First-principles data

| Crystal | Symmetry | Method | Directionally averaged hole effective mass (harmonic mean) [m_e] |
|---|---|---|---|
| Pb5CdSe3Te3 | P3m1 | PBEsol | 0.180 |